Computed values

hafnon (hafnium silicate), Pd substitutional on Si, dopant-favourable growth limit, (Δμ_Pd, Δμ_Si) = (-0.08, -7.1) eV with respect to the elements by r2SCAN with HSE06 band edges (remark: not converged with the cell's size; not checked against measurements) → formation energy at the VBM for charge state +2 2.44 eV, formation energy at the VBM for charge state +1 2.83 eV, formation energy at the VBM for charge state 0 4.26 eV, formation energy at the VBM for charge state -1 6.84 eV, formation energy at the VBM for charge state -2 10.68 eV, formation energy at the VBM for charge state -3 15.78 eV
cubic dysprosium oxide, interstitial Ti atom, optimal growth conditions for doping, Ti at 0 eV on a chemical-potential scale where the pure element is 0 by r2SCAN with HSE06 band edges (remark: a lower state may be missing; not converged with the cell's size; the guest's 4f shell is frozen; not checked against measurements) → formation energy at the VBM for charge state -1 9.63 eV
zinc-blende GaSb in F-43m, interstitial Fe, in the growth that favours it most, with chemical potentials relative to the elements of -0.05 eV for Fe by r2SCAN+rVV10 with HSE06 band edges (remark: an unsure finite-size correction; a lower state may be missing; not checked against measurements) → formation energy at the VBM for charge state +2 2.15 eV, formation energy at the VBM for charge state +1 1.83 eV, formation energy at the VBM for charge state 0 2.54 eV, formation energy at the VBM for charge state -1 3.87 eV, formation energy at the VBM for charge state -2 5.21 eV, formation energy (EF = Eg/2) 2.27 eV
rhombohedral lanthanum aluminate in R-3c, interstitial P atom, optimal growth conditions for doping, P at -0.06 eV on a chemical-potential scale where the pure element is 0 by r2SCAN with HSE06 band edges (remark: a lower state may be missing; an unsure finite-size correction; not checked against measurements) → formation energy at the VBM for charge state +5 -5.25 eV, formation energy at the VBM for charge state +4 -2.56 eV
ordered In0.25Al0.75P in P-43m, Ni substitutional on In, atomically ordered alloy, growth limit most favourable to defect formation, nickel and indium chemical potentials of -0.66 and -0.45 eV, respectively, measured from the elements by r2SCAN with HSE06 band edges (remark: not checked against measurements) → formation energy at the VBM for charge state 0 1.97 eV, formation energy at the VBM for charge state -1 2.97 eV, formation energy at the VBM for charge state -2 5.14 eV, formation energy (EF = Eg/2) 1.77 eV
luzonite Ga0.75Al0.25As, Be substitutional on Ga, atomically ordered alloy, growth limit most favourable to defect formation, beryllium and gallium chemical potentials of -0.1 and -0.6 eV, respectively, measured from the elements by r2SCAN with HSE06 band edges + a hydrogenic model with r2SCAN's band mass (remark: not checked against measurements) → formation energy at the VBM for charge state 0 0.62 eV
α-beryllium oxide, interstitial Au atom, optimal growth conditions for doping, Au at 0 eV on a chemical-potential scale where the pure element is 0 by r2SCAN with HSE06 band edges (remark: a lower state may be missing; an unsure finite-size correction; not checked against measurements) → formation energy at the VBM for charge state +4 4.57 eV, formation energy at the VBM for charge state +3 4.76 eV, formation energy at the VBM for charge state +2 5.77 eV
HfO2 (hafnium oxide) in Pca21, Fe substitutional on Hf, dopant-favourable growth limit, (Δμ_Fe, Δμ_Hf) = (-2.59, -9.15) eV with respect to the elements by r2SCAN with HSE06 band edges (remark: not checked against measurements) → formation energy at the VBM for charge state +1 0.88 eV, formation energy at the VBM for charge state 0 2.01 eV, formation energy at the VBM for charge state -1 3.33 eV, formation energy at the VBM for charge state -2 6.93 eV, formation energy at the VBM for charge state -3 12.35 eV, formation energy at the VBM for charge state -4 17.92 eV